Computed values

We ran r2SCAN with HSE06 band edges on Y5Ge3 on GaN(000-1) (remark: this method failed its lab check) and found that its electron barrier is 1.36 eV and its hole barrier is 1.79 eV.
We ran r2SCAN+rVV10 on Fm-3m BaF2(111) on Fm-3m MgS(100) and found that its work of separation is 0.73 J/m², its shortest distance across is 1.95 Å and its interface dipole is -1.39 eV.
We ran r²SCAN on the a-HfO₂/crystalline Ta₃WN₄ interface, interfacial oxygen 4.5 nm⁻² (remark: a learned potential made the glass; this method failed its lab check) and found that its effective work function is 5.132 eV.
When Ir(111) in contact with wolframite-type ZnWO₄(010) is calculated with r2SCAN+rVV10 with HSE06 band edges, the electron barrier is 0.92 eV.
When Au(111) in contact with orthorhombic perovskite-type NaTaO₃(120) is calculated with r2SCAN+rVV10 (remark: this method failed a lab check: a work of adhesion's change between two substrates), the work of separation is 0.43 J/m², the work of adhesion (at most twice the metal's surface energy) is 0.43 J/m² and the contact angle is 130 degrees.
We ran r2SCAN with dielectric-dependent hybrid r2SCAN band edges on amorphous Al2O3 on Ge7Sn(001) (remark: a learned potential made the glass; this method failed its lab check) and found that its hole barrier is 4.09 eV and its photoemission threshold is 3.28 eV.
When the Pd₅B₂/H-terminated diamond(100) interface is calculated with r2SCAN with HSE06 band edges (remark: this method failed its lab check), the electron barrier is 4.86 eV and the hole barrier is 0.44 eV.
When NbP(101) on BiInO₃(010) is calculated with r2SCAN+rVV10 (remark: this method failed a lab check: work of separation), the work of separation is 2.50 J/m².
We ran r²SCAN on GdSi on Si(001), with segregated B and found that its interface energy is 0.86 J/m².
When Ia-3 Pr2O3(110) on P-4m2 InGaP2(112) [zincblende (110)] is calculated with r2SCAN+rVV10, the work of separation is 1.47 J/m², the shortest distance across is 1.91 Å and the interface dipole is -2.59 eV.
We ran r2SCAN+rVV10 on La(111) in contact with rock salt-type LiF(001) (remark: this method failed a lab check: a work of adhesion's change between two substrates) and found that its work of separation is 0.27 J/m², its work of adhesion (at most twice the metal's surface energy) is 0.27 J/m² and its contact angle is 133 degrees.
We ran r2SCAN+rVV10 with HSE06 band edges on P-4m2 CdZnTe2(100) [zincblende (110)] on I-42m Cu2ZnGeS4(110) and found that its valence offset (film less substrate) is 0.75 eV and its conduction offset (film less substrate) is 0.62 eV.